OH-terminated SiO2(101) (α-cristobalite, single silanols, 4.9 OH nm⁻²), etch step (*O)SiF3 + HCl(g) + NH3(g) → *OH + NH3(g) + SiClF3(g) (HCl breaking the last Si-O back bond, with NH3 as the proton's relay; once the site has reacted with 2 HF), 1.63 nm² slab model / r2SCAN+rVV10 / highest occupied orbital energy of the initial slab on the absolute vacuum scale: -8.26 eV / LUMO level of the slab before the etch step (E_vac = 0): -1.62 eV / vacuum-aligned highest occupied level of the product slab, free of gaseous products: -8.05 eV / position of the slab's lowest empty electronic level after the step and loss of any gaseous product (vacuum level set to zero): -1.48 eV